DFT results

When CsMnFeSb2 (P42/mmc) is calculated with r2SCAN meta-GGA, the enthalpy of formation is -0.3 eV per atom.
We ran r2SCAN+rVV10 on RaBa2Br6 (I4/mmm) and found that its enthalpy of formation is -2.5 eV per atom.
We ran GGA-PBE on HfPdGa (P-62c) and found that its enthalpy of formation is -0.7 eV per atom.
When rhombohedral LuBiO4 (R-3m) is calculated with GGA-PBE, the enthalpy of formation is -1.9 eV per atom.
When monoclinic Ca(OH)2·H2O (P21/m) is calculated with r2SCAN+rVV10, the enthalpy of formation is -1.7 eV per atom.
When LuScCo6B4 (P6/mmm) (no spin) is calculated with r2SCAN meta-GGA, the enthalpy of formation is -0.4 eV per atom.
We ran r2SCAN+rVV10 on olivine-type Li2ZnI4 and found that its enthalpy of formation is -1.1 eV per atom.
When trigonal BaMgAsH (P31m) is calculated with GGA-PBE, the enthalpy of formation is -0.8 eV per atom.
When orthorhombic RbLi2Br3 (Cmc21) is calculated with r2SCAN+rVV10, the enthalpy of formation is -1.8 eV per atom.
When tetragonal NaLiN (I4/mmm) is calculated with r2SCAN+rVV10, the enthalpy of formation is 0.0 eV per atom.
We ran r2SCAN+rVV10 on tetragonal KTl2PdCl5 (P4/mmm) (non-spin-polarized) and found that its enthalpy of formation is -1.3 eV per atom.
When orthorhombic Cu2MnO3 (Ama2) is calculated with r2SCAN meta-GGA, the enthalpy of formation is -1.1 eV per atom.
When triclinic Li3B13N14 (P1) is calculated with r2SCANh, the enthalpy of formation is -1.3 eV per atom.
When monoclinic Sr2(HSO4)2(SO4) (C2/c) is calculated with r2SCAN+rVV10, the enthalpy of formation is -2.0 eV per atom.
We ran GGA-PBE on cubic Fe3Pd (Pm-3n) and found that its enthalpy of formation is 0.1 eV per atom.
When tetragonal LaCu4Zn2 (I4/mmm) is calculated with r2SCAN meta-GGA, the enthalpy of formation is -0.2 eV per atom.